| Crystal | Symmetry | Case | Theory | Lattice parameter along the a axis [Å] | Lattice parameter c [Å] | Density ρ [g/cc] | Mean NN distance [Å] | Minimum first-shell distance around O [Å] | d_max from O to its first coordination shell [Å] |
|---|---|---|---|---|---|---|---|---|---|
| TaSbV2O10 | P4 | +0.8% biaxial strain in the (001) plane | DFT (PBEsol) | 6.787 | 3.910 | 5.206 | 1.765 | 1.709 | 2.061 |